Q: What does DD-PBE0 on HSE06 geometries give for Cr substituting for Zr in monoclinic zirconia (charge 0, spin 1, about C1 symmetry)?
A: The total spin-up minus spin-down population of the Cr atoms is 2.04 electrons, the total spin-up minus spin-down population of the O atoms is -0.07 electrons and the total spin-up minus spin-down population of the Zr atoms is 0.03 electrons.